ordered YTe0.5S0.5 (P6_3/mmc, No. 194) by DFT-r2SCAN → length of lattice vector a 4.055 Å, c-axis length 13.99 Å, mass per unit volume 5.625 g/cm³, average distance from each atom to its closest neighbor 2.839 Å